Simulation summary

## a shorted capacitor of wurtzite Al0.67Sc0.33N (0001) between N-ended TiN(111) electrodes, 8 cation planes thick, ordered alloy with zigzag chains of the rarer cation, rock-salt TiN strained to fit the film, abrupt single-domain model
PBEsol on r2SCAN+rVV10 geometries results
remark: not checked against measurements; the electrode is strained by up to 5.6%
out-of-plane electric field in the film (negative if it opposes the polarization): 0.1 MV/cm

## thermal ALD of Ni2Si on Ni-terminated δ-Ni2Si(100) (axes b < a < c) from Ni(dmap)2, then SiH2I2, doses: 10 Pa for 2 s then 100 Pa for 10 s, with 5 s purges, dmap: 1-dimethylamino-2-propoxide
a mean-field microkinetic model on optB88-vdW//rev-vdW-DF2 (worse than guessing on published processes) results
remark: this model missed its lab check; growth from the precursor alone may be false; the model has no sink for the precursor's carbon, so any that stays limits growth; some by-products' volatility is assumed; saturation is unsure, as dense layers rebuild the surface; no growth of Ni2Si, with solid SiO2 favoured; that may be false, as this functional puts deposition too far uphill
net Ni growth per cycle (100 °C): 0.00 atoms/nm²
net Si growth per cycle (100 °C): 0.00 atoms/nm²
net Ni growth per cycle (200 °C): 0.0086 atoms/nm²
net Si growth per cycle (200 °C): 0.017 atoms/nm²
net Ni growth per cycle (300 °C): 0.013 atoms/nm²
net Si growth per cycle (300 °C): 0.026 atoms/nm²

## additional Cl atom in a-WN, in one cell, at the most stable site, with nearby atoms W 2.44, W 2.47, W 2.48, N 2.63, N 2.70, N 2.79, W 3.00 Å away
r²SCAN results
remark: a most stable site has a host atom moved to another place, and a lower one may have been missed; a learned potential made the glass
vibrational frequency of Cl in the fixed host (lowest of three modes): 257 cm⁻¹
vibrational frequency of Cl in the fixed host (middle of three modes): 289 cm⁻¹
vibrational frequency of Cl in the fixed host (highest of three modes): 323 cm⁻¹

## amorphous InGaZnO<sub>4</sub>, O atom (bonded to 2 In and 1 Zn; 3.60 Å from the defect) at interstitial H (charge -1; as a hydroxyl; nearest metals Zn at 2.2 Å, Zn at 2.4 Å, In at 2.8 Å, Ga at 2.9 Å and Zn at 3.1 Å)
r²SCAN results
remark: such values missed their lab check; a learned potential made the glass; metals trap two of the electrons, and in HSE06 such forms are almost never as stable as charge +1; includes a lasting rearrangement of the glass
quadrupole coupling C_Q of ¹⁷O: 4.29 MHz
field-gradient asymmetry η: 0.47

## Ga + Zr system (two neutral atoms in free space), lowest potential curve found, separated-atom asymptote set to zero
scalar-relativistic MP2 results
remark: not checked against measurements
interaction energy (0.4 Å apart): 3727.6 eV
interaction energy (0.45 Å apart): 2656.0 eV
interaction energy (0.5 Å apart): 1955.5 eV
interaction energy (0.6 Å apart): 1069.7 eV
interaction energy (0.7 Å apart): 589.7 eV
interaction energy (0.8 Å apart): 347.5 eV

## monomeric TMA on silicon(100)-(2×1) with one Cl atom on each dimer atom, coverage 0.85 per nm², reacted: split into AlC2H6Cl (with Cl from the surface, unbound) and CH3 (on Si), 1 Al-C bond opened
RPBE-D3//r2SCAN+rVV10 results
remark: not checked against measurements; counts from the monomer, though the vapour can be largely dimers; other products may be lower
reactive adsorption energy from the gas (negative if exothermic): -1.31 eV

## model SiOCH: methylated a-SiO<sub>2</sub>, 2.8 Si-CH<sub>3</sub> nm⁻², 1.4 OH nm⁻², reaction O-H* + SiH2I2 → O-SiH2I* + HI, 1.45 nm² supercell, gas pressure 10 Pa
transition-state theory on rev-vdW-DF2//r2SCAN+rVV10 results
remark: this method missed its lab check on sticking probabilities; one patch of a glass that a learned potential made; the slab may have a lower form
log10 of the net rate per site in s⁻¹, ignoring competing reactions (150 °C): -6.8
log10 of the net rate per site in s⁻¹, ignoring competing reactions (250 °C): -5.9
log10 of the net rate per site in s⁻¹, ignoring competing reactions (350 °C): -5.2
log10 of the net rate per site in s⁻¹, ignoring competing reactions (450 °C): -4.7

## the gas-phase reaction ZnH(OiPr) → ZnH(OH) + propene
ωB97M-V//PBE0-D3(BJ) results
remark: not checked against measurements
reaction enthalpy at 298 K: 54.0 kJ/mol
Gibbs energy of reaction at 298 K and 1 bar: 4 kJ/mol
Gibbs energy of reaction at 500 K and 1 bar: -31 kJ/mol
Gibbs energy of reaction at 700 K and 1 bar: -66 kJ/mol

## OH-terminated amorphous HfO<sub>2</sub> (6.7 OH nm⁻²), reaction C2H5O* + H* → EtOH at a full inhibitor layer of ethanol (bound by EtOH + OH* → C2H5O* + H2O; 5.9 per nm²), surface cell area 1.19 nm²
transition-state theory on rev-vdW-DF2//r2SCAN+rVV10 results
remark: r2SCAN+rVV10 missed its lab check on layers' densities and losses; one patch of a glass that a learned potential made; the loss may only thin the layer
log10 of the net rate per site in s⁻¹, ignoring competing reactions (150 °C): 8.4
log10 of the net rate per site in s⁻¹, ignoring competing reactions (250 °C): 9.7
log10 of the net rate per site in s⁻¹, ignoring competing reactions (350 °C): 10.4
log10 of the net rate per site in s⁻¹, ignoring competing reactions (450 °C): 10.9

## thermal ALD of IrSi on Si-terminated IrSi(011) (axes b < a < c) from Ir(EtCp)(cod), then SiH2I2, doses: 10 Pa for 2 s then 100 Pa for 10 s, with 5 s purges, cod: 1,5-cyclooctadiene
a mean-field microkinetic model on rev-vdW-DF2 (worse than guessing on published processes) results
remark: this model missed its lab check; growth from the precursor alone may be false; the model has no sink for the precursor's carbon, so any that stays limits growth; some by-products' volatility is assumed; no growth of IrSi, with solid SiC favoured; that may be false, as this functional puts deposition too far uphill
net Ir growth per cycle (100 °C): 0.00 atoms/nm²
net Si growth per cycle (100 °C): 0.00 atoms/nm²
net Ir growth per cycle (200 °C): 0.00 atoms/nm²
net Si growth per cycle (200 °C): 0.00 atoms/nm²

## short-circuited V(001)/KNbO<sub>3</sub>(001)/V(001) capacitor with a tetragonal P4mm film, abrupt interfaces, bcc V metal strained to match a single-domain, NbO<sub>2</sub>-terminated film of 17 cation planes
LDA on r2SCAN+rVV10 geometries results
remark: the same calculation in r2SCAN+rVV10 missed its lab check; the electrode is strained by up to 5.8%; sensitive to spin; carriers spilled into the film in r2SCAN+rVV10, so barriers and fields reflect a pinned band edge, not the interface; includes any change in the interface's bonding
change in the electron barrier on polarization switching (pointing away from the electrode minus toward it): 0.68 eV

## the reaction Cu(acac)2* → Cu(acac)* + acac* on Al-terminated θ-CuAl2(001) precovered with 10.9 O per nm², 1.83 nm² cell, acac: acetylacetonate
harmonic transition-state theory on optB88-vdW//rev-vdW-DF2 results
remark: the same calculation in rev-vdW-DF2 missed its lab check on clean surfaces' barriers; the surface itself rearranges; the layer rearranges into a lower form than its reference; an adsorbed state may be short-lived; it may split as it lands; the layer has a lower arrangement that the search missed; counts from the reactant's rearranged layer; the top may be too high, as its layer is in a higher form than the reactant's; only an estimate, as no saddle converged; further bonds break past the saddle
log10 of the forward rate constant in s⁻¹ (200 °C): 11.8
log10 of the forward rate constant in s⁻¹ (300 °C): 11.7
log10 of the forward rate constant in s⁻¹ (400 °C): 11.6

## gaseous AsO2⁺, singlet, cation of: arsenic dioxide
ωB97X-D3(BJ) results
harmonic wavenumber (mode 1 of 3 in ascending order): 644 cm-1
harmonic wavenumber (mode 2 of 3 in ascending order): 712 cm-1
harmonic wavenumber (mode 3 of 3 in ascending order): 1009 cm-1

## gas-phase dissociation BCl(OMe) → BCl + OCH3
r2SCAN-D4//ωB97X-D3(BJ) results
remark: not checked against measurements
bond dissociation energy at 0 K: 4.32 eV

## Cl on S's site near the interface of amorphous HfO2 on monolayer MoS2, defect depth 1.3 Å from interface 1, host monolayer MoS<sub>2</sub>
TASK results
remark: one site in one model; includes a wider rearrangement of the stack; the same calculation in HSE06 missed its lab check
transition level above valence band of monolayer MoS2 (+1/0): 1.60 eV

## layered hexagonal (held flat) AlN with Mg on 16.7% of the cation sites and Ta on 8.33% of the cation sites, clamped to the wurtzite phase's (0001) plane at +1% biaxial strain, one quasi-random Al36Mg8Ta4N48 cell
HSE06 on r2SCAN+rVV10 geometries results
remark: not checked against measurements
energy relative to the wurtzite film: 248.4 meV per formula unit

## Ti(C<sub>2</sub>H<sub>5</sub>)F<sub>3</sub>* → TiF<sub>3</sub>* + C<sub>2</sub>H<sub>5</sub>* step on the Al-terminated (110) facet of γ-TiAl
r2SCAN+rVV10//rev-vdW-DF2 results
remark: this method puts whole depositions too far uphill; the energy of spin polarization is rev-vdW-DF2's; the slab's lower magnetic state isn't used
reaction energy (each species adsorbed separately): 0.86 eV

## clean (100) surface of TiN, reaction AlMe2(OiPr) → AlMe2* + OiPr* (AlMe2(OiPr) = isopropoxodimethylaluminium), surface cell area 1.16 nm²
rev-vdW-DF2//r2SCAN+rVV10 results
remark: not checked against measurements; a structure isn't fully relaxed
reaction energy (from the separated reactants to the adsorbed products): -1.01 eV

## gas-phase dissociation WCpH → WCp + H
B2GP-PLYP-D3(BJ)//ωB97X-D3(BJ) results
remark: not checked against measurements; a ground state's spin is unsure; a structure keeps a stray imaginary mode
bond dissociation energy at 0 K: 3.52 eV

## an As dangling bond (backed by one As, one Ga and one In) near the interface of Al2O3 on As-terminated In0.5Ga0.5As(001), 1.4 Å into the In0.5Ga0.5As from interface 2, the lower As-terminated (001) face of In0.5Ga0.5As against Al2O3, total charge 0, reaction: among the atoms of As• + HF, a step that breaks As-H and forms As-H
r²SCAN results
remark: one path at one site in one model; a more direct path may be much lower; more than one step, with one saddle converged; the products have a lower arrangement; only H's modes are counted; not checked against measurements
zero-point correction to the forward barrier (with hydrogen): -0.111 eV
zero-point correction to the forward barrier (with deuterium): -0.079 eV
zero-point correction to the reverse barrier (with hydrogen): -0.108 eV
zero-point correction to the reverse barrier (with deuterium): -0.076 eV
zero-point correction to the reaction energy (with hydrogen): -0.004 eV
zero-point correction to the reaction energy (with deuterium): -0.003 eV

## a-In-Ga-O (cation ratio In:Ga = 2:1), O atom (neighbours Ga at 1.91 Å (which has 5 O), In at 2.23 Å (6 O), In at 2.47 Å (6 O), In at 2.50 Å (6 O), In at 2.52 Å (5 O); 2.79 Å from the defect) at interstitial H (charge -1; as H on metal; nearest metals In at 1.8 Å, In at 2.2 Å, Ga at 2.3 Å, In at 2.6 Å and Ga at 3.5 Å)
LAK on r2SCAN geometries results
remark: such values missed their lab check; a learned potential made the glass; usually not the lowest form at this charge
quadrupole coupling C_Q of ¹⁷O: -3.15 MHz
field-gradient asymmetry η: 0.86

## gaseous Hf(vinyl)4⁺, doublet, rearranged, cation of: tetravinylhafnium
ωB97X-D3(BJ) results
Hirshfeld charge on the Hf atom: 0.66 e
Hirshfeld spin population on the Hf atom: 0.27

## zinc-blende InAs (F-43m), Si on As's site, charge -1, no free-carrier scattering
r2SCAN + T-matrix and Boltzmann transport results
remark: this method missed its lab check on dopants that give free carriers; the defect's scattering is probably a little low; the host's gap nearly or wholly closes in this functional
threshold defect concentration (lowering the lattice thermal conductivity at 300 K by 10%): 6.2e+19 cm⁻³

## gaseous Mo(NtBu)2(NH2)2, name: diamidobis(tert-butylimido)molybdenum
binary-encounter-Bethe (BEB) theory on Hartree-Fock orbitals with an ωB97M-V threshold results
remark: not checked against measurements; Hartree-Fock's electronic state may differ from DFT's
total electron-impact ionization cross section at 70 eV: 34.1 Å²
total electron-impact ionization cross section at 100 eV: 33.5 Å²
total electron-impact ionization cross section at 200 eV: 26.9 Å²
total electron-impact ionization cross section at 500 eV: 15.9 Å²
total electron-impact ionization cross section at 1000 eV: 9.68 Å²

## hexagonal gallium nitride, Cu<sub>Ga</sub>, charge +1, spin 3/2, about C3v symmetry, nucleus: Ga with 4 N at 1.93 to 1.97 Å, 3.2 Å from the atom with the most spin, mean of 9 alike
PBEsol on HSE06 geometries results
quadrupole coupling eQVzz/h of ⁶⁹Ga: 7.55 MHz
net spin on the atom (in its Voronoi cell): 0.005 electrons

## rutile TiO2 with 1 Sc for Ti and 1 F for O in 8 formula units, lowest arrangement found, stress-free, space group Imm2, the ideal rutile cell's axes a ≤ b
PBEsol on r2SCAN+rVV10 geometries results
remark: not checked against measurements
mean Born effective charge of Sc along a: 3.98 e
mean Born effective charge of Sc along b: 3.98 e
mean Born effective charge of Sc along c: 5.30 e
mean Born effective charge of Ti along a: 5.98 e
mean Born effective charge of Ti along b: 5.98 e
mean Born effective charge of Ti along c: 7.04 e

## gas-phase reaction WCl5(thf) → WCl5 + THF, thf: tetrahydrofuran
ωB97M(2)//PBE0-D3(BJ) results
remark: this method missed its lab check; spin-orbit coupling is treated only roughly
bond dissociation enthalpy at 298 K: 104.4 kJ/mol

## single Ir adatom on suspended single-layer 1H-MoS<sub>2</sub> containing one S vacancy in its upper face, at 2% biaxial tension
r2SCAN+rVV10 results
remark: this method missed its lab check
binding energy (at its deepest site, against the free atom, positive if bound): 5.72 eV
energy relative to the free atom (at the transition state for passing through): -2.52 eV
energy relative to bulk Ir (at its deepest site): 1.87 eV
energy relative to bulk Ir (at the transition state for passing through): 5.06 eV
energy relative to an adatom on the pristine sheet (at its deepest site): -2.40 eV
energy relative to an adatom on the pristine sheet (at the transition state for passing through): 0.80 eV

## InAs (F-43m) with Bi on 1.56% of the As sites (2.8×10²⁰ cm⁻³), periodic array of neutral dopants, at the undoped r2SCAN+rVV10 lattice, no spin-orbit coupling
LAK on r2SCAN geometries results
remark: not checked against measurements
band velocity relative to the undoped band's (corrected for the array's band folding, conduction band, at the level that one electron per dopant would reach): 1
spectral weight kept by the unfolded band (conduction band, at the level that one electron per dopant would reach): 99 %
share of the band on Bi (conduction band, at the level that one electron per dopant would reach): 0.5 %
share of the band on the replaced atom before doping (conduction band, at the level that one electron per dopant would reach): 0.6 %

## LaErO<sub>3</sub> (perovskite), Pnma symmetry, zero-stress reference cell, pseudo-cubic basis c ≥ b ≥ a, single domain, fixed-cell response at 0 K
r2SCAN+rVV10 with PBEsol's Born charges and ε∞ results
static permittivity along a: 29.3
static permittivity along b: 29.3
static permittivity along c: 42.5

## O<sub>3</sub> on the bare titanium (0001) surface, coverage 0.84 per nm², reacted: split into 3 × O (on Ti), 2 O-O bonds opened
r2SCAN+rVV10 results
remark: this method missed its lab check; the slab's magnetism is unchecked; the slab's magnetism is probably much exaggerated
reactive adsorption energy from the gas (negative if exothermic): -19.88 eV

## a-In–Ga–Zn–O with cation ratio In:Ga:Zn = 5:1:3, Zn atom (neighbours O at 1.94, 2.01, 2.03 and 2.14 Å; nearest metal In at 2.71 Å; 2.43 Å from the defect) at an O vacancy holding one H (charge 0; as H on metal; the missing O was bonded to 2 In, 1 Ga and 1 Zn; nearest metals Ga at 2.0 Å, In at 2.1 Å, In at 2.2 Å, Zn at 2.4 Å and In at 3.4 Å)
LAK on r2SCAN geometries results
remark: not checked against measurements; a learned potential made the glass; the isotropic part lacks core polarization; this form is never the stable one in HSE06
isotropic ⁶⁷Zn hyperfine coupling: 43.8 MHz
principal ⁶⁷Zn hyperfine value (smallest in size): 34.6 MHz
principal ⁶⁷Zn hyperfine value (middle in size): 36.6 MHz
principal ⁶⁷Zn hyperfine value (largest in size): 60.3 MHz